We ran rSCAN on a (001)-oriented NaH surface (space group Fm3̄m) (21.5 Å thick film) and found that its electron affinity χ is 0.79 eV.

When a (110)-oriented AlTaO₄ surface (space group I4₁md) (6.9 Å thick film) is calculated with HSE06@PBE, the ionization potential is 9.22 eV.

We ran PBEsol on HfZrGeSiO8 (space group I-4) and found that its volume per atom is 10.1 Å^3/atom.

We ran PBEsol on MgGeNP (space group P3m1) and found that its relative permittivity εr (electronic contribution, averaged over directions) is 8.059 and its directionally averaged long-wavelength refractive index is 2.839.

When a neutral sulfur vacancy (V_S) (site 3 of 3) in NbWS₃Se (space group P3m1) (24-atom supercell, elemental reference states) is calculated with LDA (remark: doubtful: it includes the strain energy of another functional's geometry), the defect formation enthalpy ΔHf is 3.08 eV.

When hafnium-site molybdenum (Mo_Hf) (site 5 of 5) in Hf₇TiC₄N₄ (space group Pmm2) (1-in-14 replacement) is calculated with WC (remark: doubtful: it includes the strain energy of another functional's geometry), the substitutional energy is 3.13 eV.

We ran PBE on a (101̄0)-oriented TiCoSi surface (space group P6̄2m) (20.6 Å thick film) (remark: doubtful: it includes the strain energy of another functional's geometry) and found that its surface energy per unit area is 2.79 J m⁻².

We ran MACE-MPA-0 (machine-learned potential) on tantalum-site vanadium in TaFe₂ (space group Fd3̄m) (1-in-8 replacement) and found that its substitutional energy is 0.52 eV.

When a neutral barium vacancy (V_Ba) (site 2 of 2) in Ba₃HfNb₂O₉ (space group P4/mmm) (30-atom supercell, elemental reference states) is calculated with r2SCAN, the defect formation enthalpy ΔHf is 3.37 eV.

We ran PBE on antimony-site tin (Sn_Sb) (next to 3 B and 1 Ga) in GaBSb₂ (space group R3m) (1-in-14 replacement) and found that its mean density of states in a window of roughly ±0.4 eV centred on EF is 0.104 states/eV per atom.

We ran PBE on Y₂In₂Sc₄Al₃GaN₁₂ (space group C2) (remark: doubtful) and found that its electron band mass is 0.55 m_0.

When GeSi3 (space group P3m1) is calculated with PBE, the calculated band gap Eg is 0.49 eV.

We ran PBEsol on tellurium-site bismuth (Bi_Te) (next to 3 Hg and 1 Zn) in Cd₂HgZnTe₄ (space group P3m1) (1-in-16 replacement) (remark: doubtful: the moment doesn't fit the electron count, so bands are partly filled on this k-mesh) and found that its total magnetic moment per cell is 0.559 μB and its highest spin moment of any atom is 0.108 μB.

We ran PET-MAD-S 1.6 (machine-learned potential) on Al₃GaAs₂Sb₂ (space group Pmm2) and found that its volume per atom is 26.0 Å^3/atom.

We ran PBEsol on tantalum-site tungsten (W_Ta) in ferroelectric LiTaO₃ (space group R3c) (1-in-8 replacement) and found that its unit-cell edge length a is 5.148 Å, its unit-cell parameter c is 13.75 Å, its average distance from the impurity site to the 6 nearest atoms is 1.947 Å and its relative change in mean atomic volume is -0.060 %.

We ran r2SCAN+SOC on a (111)-oriented Pd surface (17.9 Å thick film) and found that its mean density of states in a window of roughly ±0.2 eV centred on EF is 2.010 states/eV per atom.

When a (010)-oriented MgCd₃S₂Se₂ surface (space group Cm) (10.5 Å thick film) is calculated with PBEsol, the surface energy per unit area is 0.42 J m⁻².

When a neutral Ti-on-Hf antisite in HfTiC2 (space group P4/mmm) (32-atom cell, from the pure elements) is calculated with r2SCAN, the defect formation enthalpy ΔHf is 0.24 eV.

Experimentally, undoped LiCl (Fm-3m) has a band gap of 9.33 eV. We ran HSE06@PBE on a neutral lithium interstitial (Liᵢ) in LiCl (space group Immm) (+1.6% biaxial strain in the (110) plane, 32-atom supercell) and found that its calculated largest energy gap near the Fermi level is 5.873 eV, its calculated HOMO-LUMO energy gap ΔEHL is 1.460 eV, its total magnetic moment per cell is 1 μB and its highest spin moment of any atom is 0.045 μB.

When Sc₆Ga₂AlInN₁₀ (space group Amm2) is calculated with LDA (VWN), the calculated band gap Eg is 0.29 eV.

We ran MACE-MPA-0+D3(BJ) (machine-learned potential) on a neutral oxygen vacancy (V_O) (next to 1 Nb and 1 Ta) in TaNbO₅ (space group Pm) ((001) biaxial strain ε = +2.4% (indexed on the ordered crystal's axes), 28 atoms per cell, elemental reference states) and found that its defect formation enthalpy ΔHf is 5.20 eV.

We ran SevenNet-l3i5 (machine-learned potential) on a (010)-oriented Na₂LiRh₃O₆ surface (space group C2/m) (9.4 Å thick film) and found that its surface energy per unit area is 1.31 J m⁻².

When a neutral Yb vacancy in YbSi (space group Cmcm) (32-atom cell, Si-rich) is calculated with r2SCAN, the defect formation enthalpy ΔHf is 1.17 eV.

When GeSeS (space group I2₁2₁2₁) is calculated with r2SCAN+D3(BJ), the calculated band gap Eg is 2.00 eV.